Relaxed structures from a DFT study of Zn on Hf's site near the interface of amorphous HfO2 on amorphous In3GaZn2O8

They can include metastable forms and reference structures, such as a clean host or a free molecule. Learned potentials proposed many of the starting structures, and made any amorphous part.

A periodic cell (Ga20Hf79In60O320Zn41), relaxed in HSE06:
520
Lattice="11 11 0 -11 11 0 0 0 26.6804" pbc="T T T"
O -5.898 14.326 0.102
O 5.177 14.356 0.057
O 4.355 5.856 0.321
In 1.702 9.216 0.253
In 1.737 20.215 0.255
O 4.253 16.829 0.358
O -5.931 10.948 0.487
O 4.963 11.013 0.553
Ga 0.814 4.062 0.746
O 3.469 8.301 0.719
Ga 0.938 15.201 0.731
O -7.497 8.305 0.753
In -1.503 12.812 0.845
O -0.538 16.28 0.819
O -0.522 5.369 0.939
In -1.36 1.81 0.958
O 0.547 13.415 1.011
O 0.437 7.733 1.087
Zn -5.967 12.741 1.15
O 0.483 18.661 1.058
Zn 4.905 12.814 1.156
O -3.954 5.354 1.432
O 7.447 9.639 1.445
Zn -4.079 7.421 1.457
Zn 6.941 7.526 1.494
O -3.618 9.649 1.5
O -3.962 16.424 1.465
O -2.123 7.362 1.59
O -2.076 18.351 1.653
In -1.435 9.407 1.785
O 0.632 10.195 1.849
In -1.382 20.397 1.778
O 0.587 2.561 1.905
In -9.117 11.908 1.925
Zn -5.268 15.098 1.946
O 0.694 21.149 1.882
O 1.934 5.035 1.953
In -6.133 9.515 1.991
In 4.753 9.52 1.984
In 3.647 6.526 2.108
In 1.696 11.975 2.069
Zn 5.762 15.091 2.061
O 1.869 15.966 2.121
Zn 7.179 11.416 2.214
In 3.672 17.541 2.165
Zn -3.8 11.414 2.313
In -2.116 16.253 2.342
In -2.121 5.258 2.398
Ga 0.718 6.419 2.385
O -1.779 11.439 2.425
O -4.465 13.303 2.408
Ga 0.745 17.474 2.436
O 9.22 11.392 2.477
O -7.46 13.092 2.476
O 3.391 13.149 2.463
O 6.358 13.249 2.496
O -1.854 3.19 2.793
O -5.614 7.625 2.796
O 5.349 7.652 2.766
O -1.68 14.237 2.82
O -7.903 10.383 2.937
O 3.01 10.418 2.94
Zn 3.05 3.803 3.266
O 4.641 5 3.322
O 2.098 7.329 3.256
O 2.117 18.351 3.304
Zn 3.084 14.791 3.45
O 4.627 16.001 3.379
O 5.72 10.696 3.514
O -5.254 10.727 3.572
O -0.518 6.01 3.666
In 1.465 9.197 3.679
O -0.463 16.895 3.676
In 1.513 20.256 3.72
Zn 4.165 11.821 3.822
O -0.767 9.175 3.888
Zn -6.843 11.811 3.899
Zn 7.649 13.449 3.936
Zn -3.293 13.522 3.926
O -0.743 20.079 3.893
In -0.002 3.302 4.004
O 0.647 12.514 4.088
In -0.036 14.681 4.157
O 0.64 1.231 4.308
O -3.09 5.655 4.279
O -3.039 16.641 4.282
In -1.045 11.255 4.434
In 9.886 11.111 4.523
In 5.756 6.518 4.601
O 1.846 3.973 4.735
In -5.197 6.543 4.651
In -1.768 7.432 4.671
In -1.809 18.402 4.666
O 7.231 8.095 4.832
O -3.731 8.116 4.867
O -2.989 11.726 4.909
O 7.949 11.667 4.924
O 1.878 14.974 4.925
In 6.578 9.93 5.299
In -4.361 9.958 5.328
O -7.564 12.315 5.549
O 3.453 12.369 5.474
O -1.177 3.674 5.65
O 3.819 6.873 5.641
O 1.818 9.226 5.708
O -3.938 14.122 5.68
O 7.072 14.096 5.693
O 3.84 17.919 5.679
O -9.168 9.298 5.764
O -1.225 14.733 5.774
Ga -2.889 4.643 5.858
Ga -2.942 15.69 5.92
In 2.58 5.242 6.204
In 1.52 12.329 6.185
O -6.26 9.725 6.334
O 4.678 9.728 6.279
In -9.504 12.066 6.267
In 2.63 16.324 6.337
O -4.704 16.53 6.347
O -4.696 5.5 6.364
O -0.269 11.155 6.412
Ga 3.329 8.438 6.478
Ga -7.643 8.484 6.526
O 10.602 10.997 6.529
O -1.115 7.967 6.551
O -1.125 18.889 6.551
Zn 0.303 9.237 6.919
Ga -6.752 11.41 6.95
Ga 4.205 11.416 6.892
In 7.6 12.406 6.938
In -3.368 12.454 6.924
Zn -5.51 14.591 6.881
Zn 5.516 14.6 6.904
Zn 0.287 20.142 6.984
O 7.388 10.345 7.189
O -3.536 10.39 7.195
O -2.179 5.317 7.446
O -5.429 12.578 7.399
O 5.535 12.565 7.384
O 3.819 4.259 7.491
O 1.014 5.497 7.48
O -2.251 16.322 7.542
O 1 16.557 7.528
O 3.84 15.253 7.553
In -0.427 3.957 7.668
In -0.445 15.022 7.755
O 0.825 2.215 7.92
Ga -1.847 7.053 7.926
O -8.282 11.263 7.931
O 2.682 11.338 7.877
O 0.848 13.315 7.921
Ga -1.882 18.062 7.97
O -1.948 2.29 8.063
O -1.929 13.303 8.089
Zn -4.625 6.054 8.178
O 2.819 8.114 8.225
Zn -4.643 17.054 8.177
O 2.824 19.102 8.252
In -0.671 11.61 8.541
In 10.28 11.561 8.572
O -3.461 7.563 8.725
O 7.505 7.575 8.75
O 0.454 9.791 8.809
O -4.681 15.079 8.812
O 6.34 15.075 8.822
O 0.461 20.747 8.865
Zn 1.473 6.73 8.957
Zn 1.464 17.744 9.032
In -3.959 9.673 9.078
In 7.002 9.678 9.09
O -0.592 7.016 9.277
Zn 2.144 12.931 9.347
O -0.62 18.022 9.316
Zn -5.571 12.337 9.424
Zn 5.404 12.308 9.4
Zn -8.884 12.914 9.36
In 4.287 4.464 9.54
In -8.399 9.772 9.538
In 2.612 9.795 9.49
O -5.97 10.401 9.56
O 4.963 10.383 9.57
In 4.326 15.463 9.598
In -2.979 3.335 9.741
O 9.022 10.027 9.734
O -1.958 10.053 9.724
O 7.271 12.207 9.715
O -0.972 4.22 9.781
O -5.719 6.416 9.838
O 5.257 6.411 9.833
O -3.713 12.266 9.755
In -3 14.358 9.774
O -0.98 15.236 9.831
O -7.029 13.451 9.881
O 3.989 13.452 9.9
O 2.646 5.661 10.242
Ga -0.503 8.81 10.233
O 2.666 16.662 10.271
Ga -0.518 19.8 10.273
O -0.592 1.183 10.523
O -0.564 12.208 10.508
O 1.315 8.068 10.67
O -8.697 11.436 10.747
O 2.311 11.441 10.722
O 1.31 19.036 10.72
Ga -1.202 5.898 10.764
Ga -1.221 16.907 10.812
In -3.984 7.057 10.984
In 6.989 7.058 10.99
In 3.772 7.177 11.133
O -4.353 9.072 11.149
O 6.613 9.076 11.149
O 1.638 2.955 11.177
O -2.989 5.265 11.161
In -2.458 11.579 11.25
O 1.652 13.965 11.194
O -3.01 16.266 11.18
In 3.794 18.176 11.151
O -1.836 7.662 11.31
In 8.506 11.566 11.252
O -1.862 18.662 11.351
O -7.421 9.144 11.52
Ga -5.832 10.132 11.526
Ga 5.132 10.124 11.545
In -0.4 3.018 11.578
O 3.545 9.137 11.558
In -0.386 14.024 11.602
O -2.502 2.693 11.754
Zn 0.761 11.382 11.839
O -2.479 13.704 11.786
Zn -10.253 11.375 11.855
In -7.447 12.913 11.92
In 3.555 12.914 11.926
O 4.037 4.062 12.103
In 2.024 4.775 12.096
O -0.202 9.69 12.07
O 4.052 15.072 12.103
In 2.031 15.781 12.123
O -0.209 20.677 12.097
O -0.132 5.222 12.153
O -5.586 11.882 12.219
O 5.411 11.874 12.225
O -0.129 16.234 12.186
O 5.401 6.745 12.548
O -5.582 6.745 12.551
In 1.328 8.329 12.758
In 1.31 19.309 12.797
Zn -2.956 4.207 12.895
Zn -2.956 15.205 12.923
O -2.934 10.699 13.024
O 8.051 10.688 13.027
O 2.588 6.59 13.148
In -1.874 8.794 13.072
In -1.884 19.793 13.109
O -0.181 1.516 13.156
O -0.169 12.505 13.16
O 2.604 17.594 13.176
Ga 4.968 5.089 13.272
Ga 4.982 16.093 13.278
O -8.388 12.003 13.561
O 2.614 12.002 13.559
O -5.795 9.857 13.664
O 5.2 9.85 13.677
O -0.294 7.488 13.836
O -4.615 15.091 13.806
O 6.393 15.082 13.8
O 1.23 3.931 13.943
O -0.306 18.484 13.878
Zn 5.867 8.043 13.986
Zn -5.119 8.056 13.979
O 1.233 14.931 13.965
O -3.261 7.744 14.094
O 7.726 7.743 14.121
Hf -4.636 11.415 14.211
Hf 6.359 11.407 14.216
Zn -7.623 10.368 14.332
Zn 3.37 10.365 14.334
O -1.802 4.591 14.405
Hf -0.029 5.581 14.361
O -1.808 15.602 14.435
Hf -0.028 16.574 14.396
O 2.233 8.766 14.638
Hf 1.193 2.035 14.682
O -8.764 8.764 14.657
Zn -1.209 11.73 14.704
Zn 9.791 11.737 14.704
Hf 1.193 13.022 14.696
O 4.316 5.303 15.006
O 4.322 16.298 15.009
O -5.784 12.925 15.098
O 5.212 12.917 15.101
Hf 3.128 7.002 15.338
O -10.508 10.95 15.388
O 0.501 10.956 15.4
O -2.922 11.45 15.395
O 8.078 11.447 15.388
Hf 3.141 17.996 15.354
Zn -2.708 6.722 15.57
Zn -2.709 17.707 15.584
O -0.554 2.442 15.661
O -6.1 7.977 15.668
O 4.89 7.973 15.678
O -0.555 13.441 15.666
O 1.483 5.913 15.809
Hf -5.177 14.896 15.781
Hf 5.829 14.888 15.775
O 1.489 16.921 15.841
O -0.991 5.952 16.242
O -5.138 10.762 16.177
O 5.873 10.761 16.193
O -8.537 13.377 16.227
O 2.47 13.368 16.237
O -7.883 10.72 16.286
O 3.127 10.712 16.291
O -0.988 16.945 16.277
Hf -1.742 3.869 16.429
O -4.038 5.445 16.381
O -3.512 13.806 16.396
O 7.49 13.803 16.385
O -4.039 16.44 16.401
Hf -1.739 14.862 16.461
Hf -9.629 9.741 16.674
Hf 1.377 9.741 16.688
Hf -6.654 12.209 16.847
Hf 4.349 12.204 16.856
O -3.352 7.937 17.065
O 7.644 7.929 17.076
Hf -5.181 8.938 17.2
Hf 5.816 8.924 17.207
O 2.48 7.827 17.252
Hf -3.206 11.922 17.324
Hf 7.79 11.911 17.317
O -6.341 14.389 17.343
O 4.674 14.385 17.344
O 2.509 18.835 17.277
O -0.199 8.292 17.38
O -0.195 19.286 17.394
O 0.144 4.117 17.59
Hf 0.653 6.417 17.638
O 0.147 15.105 17.611
O -1.519 10.693 17.674
O 9.473 10.682 17.669
Hf 0.651 17.413 17.673
Hf 2.024 3.316 17.909
Hf 2.022 14.31 17.918
O -1.752 2.079 18.242
O -2.359 4.658 18.213
O -2.357 15.644 18.239
Hf -3.913 6.026 18.346
Hf -1.951 8.817 18.341
O -5.054 12.271 18.322
O 5.954 12.269 18.334
O -1.745 13.08 18.261
O -5.686 7.39 18.423
O 5.315 7.387 18.443
Hf -3.903 17.011 18.367
Hf -1.957 19.802 18.352
O -6.497 9.896 18.517
O 4.502 9.892 18.528
O -3.773 10.029 18.516
O 7.226 10.018 18.526
O -9.714 10.677 18.47
O 1.299 10.677 18.485
O 2.187 5.185 18.708
O -7.638 12.884 18.678
O 3.375 12.885 18.688
O 2.194 16.171 18.729
O 0.897 2.141 19.121
O 0.917 13.139 19.145
Hf -0.512 0.569 19.227
Hf -0.504 11.569 19.247
O -5.015 15.797 19.333
O 5.98 15.818 19.326
Hf -0.94 3.679 19.426
Hf -7.387 8.145 19.365
Hf 3.638 8.145 19.409
Hf 5.25 14.001 19.45
O -0.305 5.883 19.5
O -2.642 7.192 19.495
Hf -5.76 13.99 19.459
Hf -0.936 14.667 19.471
O -0.299 16.839 19.533
O -2.621 18.173 19.497
O 1.521 7.727 19.75
O 1.496 18.703 19.729
O -0.971 9.495 19.994
Hf -5.1 10.708 20.027
Hf 5.9 10.699 20.029
O -0.991 20.5 20.009
Hf -8.5 11.678 20.093
Hf 2.506 11.691 20.111
O -4.19 13.416 20.528
O 6.828 13.459 20.524
Hf 1.534 5.785 20.635
O -1.164 1.944 20.7
O -2.277 4.498 20.728
O 3.625 6.561 20.676
O -8.28 9.705 20.711
O 2.729 9.722 20.75
O -6.492 12.032 20.728
O 4.526 12.037 20.741
O -1.133 12.929 20.723
Hf 1.534 16.768 20.651
O 3.624 17.582 20.665
O -2.28 15.484 20.753
O -5.919 9.035 20.893
O 5.079 9.033 20.91
O 0.486 3.997 21.03
O -10.356 11.187 20.999
O 0.655 11.188 21.02
Hf -1.692 6.337 21.131
O 0.491 14.977 21.105
Hf 0.72 9.077 21.186
O -6.704 14.687 21.169
O 4.299 14.684 21.151
Hf -1.692 17.326 21.178
Hf 0.719 20.07 21.176
O -3.676 10.629 21.378
O 7.334 10.674 21.373
O -8.702 12.931 21.717
O 2.32 12.927 21.756
O 0.107 6.976 21.878
O 0.128 17.981 21.877
Hf -3.537 14.492 22.014
Hf 7.508 14.49 22.008
O -2.967 18.648 22.046
Hf 0.321 2.152 22.075
O -2.964 7.584 22.092
Hf 0.338 13.125 22.142
Hf 4.392 16.489 22.218
Hf 4.375 5.482 22.259
O -4.595 5.191 22.39
O -4.62 16.23 22.37
O 2.24 5.617 22.543
O 2.271 16.616 22.543
Hf -7.077 9.117 22.574
Hf 3.899 9.144 22.595
Hf -2.784 9.504 22.645
Hf 8.249 9.546 22.623
Hf -6.851 13.148 22.667
Hf 4.182 13.147 22.667
O 1.969 8.536 22.811
O -0.766 9.398 22.763
O 1.986 19.554 22.791
O -0.738 20.402 22.796
O -2.163 5.344 23.081
O -6.833 11.016 23.104
O 4.204 11.044 23.14
O -2.193 16.436 23.084
O -2.215 13.564 23.222
O -2.078 2.601 23.276
O -6.137 7.361 23.258
O 4.803 7.386 23.26
O 6.22 13.343 23.276
O -4.847 13.356 23.295
O 4.08 15.039 23.638
O 0.621 0.688 23.72
O 4.032 4.036 23.674
Hf -3.752 17.627 23.728
O 0.43 3.254 23.816
Hf -3.773 6.585 23.778
Hf 1.344 6.855 23.826
O 0.804 11.558 23.75
Hf 1.359 17.875 23.816
O 0.411 14.065 23.956
O -3.711 8.625 24.249
O 7.278 8.7 24.2
O -2.363 10.856 24.213
O 8.649 10.904 24.244
Zn -1.078 15.3 24.227
Hf -1.278 4.202 24.544
Hf -0.447 10.246 24.638
Hf -3.423 12.647 24.608
O -7.768 12.813 24.587
Hf 7.572 12.672 24.668
O 3.325 12.86 24.672
Hf -0.445 21.248 24.684
O -7.257 9.177 24.84
O 3.728 9.186 24.823
O -0.084 5.908 24.913
O -4.863 11.148 24.868
O -0.088 16.984 24.855
O -5.278 5.774 25.03
O 5.724 5.805 24.959
O 2.811 6.31 25.049
O 6.151 11.193 24.984
O 2.845 17.317 25.016
O 0.575 8.493 25.23
Hf -6.864 11.089 25.238
O 0.649 19.538 25.226
Hf 1.186 1.913 25.257
Hf 4.137 11.079 25.277
Hf 1.284 12.821 25.326
O -2.982 3.487 25.471
O -2.612 6.232 25.486
O -2.712 17.469 25.53
Hf 3.86 4.381 25.645
Hf -6.508 7.41 25.625
Hf 4.498 7.417 25.578
Hf 3.876 15.39 25.592
O -3.315 14.421 25.694
O -1.893 14.269 25.893
Hf 7.349 9.854 26.029
O -0.327 11.714 26.021
Hf -3.709 9.876 26.06
O 2.045 14.723 26.066
O -0.127 0.579 26.192
O -0.423 3.117 26.205
O 2.136 3.552 26.243
O -1.697 9.143 26.233
O -1.648 20.142 26.213
Zn -4.091 4.82 26.277
Zn -4.021 16.138 26.273
Hf -0.959 18.06 26.317
Hf -0.982 7.111 26.372
O 2.319 11.215 26.437
O -4.92 8.257 26.549
O 6.059 8.318 26.52
O -8.6 11.282 26.521
O -3.125 11.855 26.591
O 7.971 11.94 26.634
